Calculated properties

Sr3Hg2 (space group P4/mbm) by PET-OMAD-S (machine-learned potential) => volume per atom 34.8 Å³/atom
CSiO4 (space group I41md, No. 109), -1.2% uniaxial strain along [110] by DFT-r2SCAN => average electron effective mass 0.49 m_0
ZnZrCSe (space group P3m1) by DFT-PBE => ΔE_f 0.01 eV/atom
L11 NiCu (space group R-3m) by DFT-PBE => density of states within about 0.2 eV of the Fermi energy 0.908 states/eV per atom, average electron speed at the Fermi level 3.334 10⁵ m/s